Calculated properties

## the reaction H2O* + O* → 2 OH* on Si-terminated CoSi2(111)
harmonic transition-state theory on RPBE//rev-vdW-DF2 results
remark: a lower minimum than the products' lies just after the saddle; no saddle, as the path falls straight to the products
log10 of the reverse rate coefficient in s⁻¹ per surface site at 300 °C, for unit coverages of the reacting species: 4.0

## N_O defect in a-In-Zn-O (In/Zn = 1/5), at an O site originally bonded to Zn at 2.02 Å, Zn at 2.04 Å, Zn at 2.05 Å, In at 2.30 Å
r2SCAN results
remark: a learned potential made the glass; not checked against measurements, and a related check on crystals missed; the RPA puts such levels lower in energy; one site in one model
E_CBM - E(+/-): 0.36 eV